According to LDA, C2H4O2SSe in Pc has a hole mass (harmonic mean over directions) of 1.564 m_e. According to GGA-PBEsol, wurtzite gallium(III) arsenide (-1.5% biaxial strain in the (11-20) plane) has a hole mass (harmonic mean over directions) of 0.103 m_e, an energy relative to the unstrained cell of 5.148 meV/atom and a mean in-plane stress, positive in tension of -2.336 GPa. Measurements on unstrained GaAs (F-43m) find a hole mass of 0.5 m_e (averaged). At the r²SCAN level, BaAg2SiO3Se in Cmm2 (+2% biaxial strain in the (100) plane, other dimensions held) (remark: doubtful) shows a hole mass (harmonic mean over directions) of 1.256 m_e. At the r²SCAN level, ordered Cd0.6Zn0.4Se0.6Te0.4 in Cm (-2.25% uniaxial strain along [100], other dimensions held) (remark: doubtful) shows a hole mass (harmonic mean over directions) of 0.439 m_e. According to rev-vdW-DF2, C10H8Br2Cl2N2Pt in P-1 (remark: doubtful) has a hole mass (harmonic mean over directions) of 2.951 m_e. At the GGA-PBEsol level, Cs3KRb2Te6 in Imm2 shows a hole mass (harmonic mean over directions) of 1.190 m_e. According to GLLB-SC, Mg3Cd2ZnSe6 in P3m1 has a hole mass (harmonic mean over directions) of 0.509 m_e. At the MVS level, scandium oxyiodide (ScOI) in Pmmn shows a hole mass (harmonic mean over directions) of 0.917 m_e. At the rVV10 level, C3H5NS2 in P-1 (at 6 GPa) shows a hole mass (harmonic mean over directions) of 0.941 m_e. According to GGA-PBEsol, Rb3NbSeTe3 in R3m has a hole mass (harmonic mean over directions) of 0.808 m_e, an elastic constant C11 of 16.21 GPa, an elastic constant C12 of 10.38 GPa, an elastic constant C13 of 9.09 GPa and an elastic constant C33 of 23.86 GPa. At the TASK level, Cu2HPSe4 in P1 shows a hole mass (harmonic mean over directions) of 0.353 m_e. At the r2SCAN+D3(BJ) level, carbon disulphide (CS2) in Cmce (at 2 GPa) shows a hole mass (harmonic mean over directions) of 0.844 m_e and a median energy of the optical transitions of 4.228 eV. According to rSCAN, SnZrO3 in P4mm (+0.5% uniaxial strain along [110]) has a hole mass (harmonic mean over directions) of 0.546 m_e. According to N12-SX, boron nitride (BN) in Fmm2 (+1.5% shear strain between [100] and [010]) has a hole mass (harmonic mean over directions) of 0.903 m_e. According to LDA, CaAu2GeS2Se2 in C2 has a hole mass (harmonic mean over directions) of 0.624 m_e. At the HSE level, lanthanum monosilicate (La2SiO5) in C2/c (-3% biaxial strain in the (001) plane) (remark: doubtful) shows a hole mass (harmonic mean over directions) of 2.619 m_e.